First-principles data

Q: What does DFT-r2SCAN give for AuGaSeTe in P4/mmm?
A: The formation energy is -0.17 eV per atom.

Q: What does DFT-PBE give for Zr3Si5C4Ge4 in Pm, no. 6 (remark: doubtful: it includes the strain energy of another functional's geometry)?
A: The formation energy is -0.02 eV per atom.

Task: estimate the MACE-MPA-0 (machine-learned potential) result for Sr2ZrSnO6 in P4/m.
Answer: formation energy -2.88 eV per atom

Task: estimate the DFT-r2SCAN result for TbCoAgB2 in I-4m2, no. 119 (remark: doubtful: it includes the strain energy of another functional's geometry).
Answer: formation energy -0.06 eV per atom

Q: What does SCAN give for HfSSe in P2/m (remark: doubtful: it includes the strain energy of another functional's geometry)?
A: The formation energy is -1.62 eV per atom.

Q: What does DFT-PBEsol give for In3Ga2AlAs6 in C222?
A: The formation energy is -0.26 eV per atom.

Q: What does DFT-PBEsol give for Pb2AsVO6 in Pmm2, no. 25?
A: The formation energy is -1.60 eV per atom.

Task: estimate the RPBE result for common salt (NaCl).
Answer: formation energy -1.93 eV per atom
Measurements on it find a formation enthalpy of -411.15 kJ/mol, or -2.1307 eV/atom (halite, 298 K).